Task: estimate the HSE06 result for Cs2SnAs2O6 [P-3m1].
Answer: calculated bandgap 3.70 eV

Q: What does r2SCAN shifted to the HSE06 gap give for Zn(HSeO3)2 [P2_1/c]?
A: The long-wavelength refractive index is 1.80, the electronic dielectric constant is 3.25, the n(589 nm) is 1.83, the double refraction at long wavelengths is 0.092, the Δn at 589 nm is 0.101 and the ν_d is 42.

Q: What does r²SCAN give for MgRu2Ga2 [P4/mbm]?
A: The mean atomic volume is 14.7 Å³ per atom.

Q: What does r²SCAN give for Zr2RhCu [Amm2]?
A: The interband ε_2 at 0.5 eV is 94, the interband ε_2 at 0.75 eV is 66, the interband ε_2 at 1 eV is 44, the interband ε_2 at 1.25 eV is 35, the interband ε_2 at 1.5 eV is 26 and the interband ε_2 at 2 eV is 17.

Q: What does HSE06 give for Bi3SbSe6 [P2_1/m]?
A: The calculated direct gap E_g^dir is 1.22 eV, the calculated energy gap including spin-orbit interaction is 0.86 eV and the calculated lowest direct energy gap with spin–orbit effects is 0.91 eV.

Q: What does HSE06 give for EuNi2As2 [I4/mmm]?
A: The calculated bandgap is 0.00 eV.

Task: estimate the r2SCAN+U result for RbPbCrF6 [P3].
Answer: formation enthalpy -2.92 eV/atom

Task: estimate the r²SCAN result for Y5PdAg4 [P4/mmm].
Answer: nearest-neighbour Y–Pd distance 3.05 Å and nearest-neighbour Y–Ag distance 3.13 Å

Task: estimate the r2SCAN+rVV10 result for BS2 [P21/c].
Answer: elastic constant C46 1.0 GPa

Task: estimate the r²SCAN result for ordered ScAs0.8P0.2 [I4/m].
Answer: intraband plasma frequency 2.64 eV, rms electron group velocity at E_F 7.23 ×10⁵ m/s, ρλ 51.8 ×10⁻¹⁶ Ω m², smallest intraband plasma frequency 2.61 eV, maximum Drude plasma frequency 2.65 eV and ρλ along the most favorable axis 51.2 ×10⁻¹⁶ Ω m²

Task: estimate the r²SCAN result for Au6ZnGa2 [C2/m].
Answer: Au 5d PDOS at E_F (states/eV/Au atom) 0.070, Zn 3d PDOS at E_F (states/eV/Zn atom) 0.005, Ga 4s PDOS at E_F (states/eV/Ga atom) 0.12 and Ga 4p PDOS at E_F (states/eV/Ga atom) 0.36

Q: What does r2SCAN+U give for Mn2V2O7 [P21/c]?
A: The E(VB) − E(VB−1) in the spin channel of the valence-band maximum is 0.00 eV.